Computed values

Q: What does r2SCAN+rVV10 give for Bi4O4Se3 (Cm)?
A: The formation energy is -0.96 eV/atom.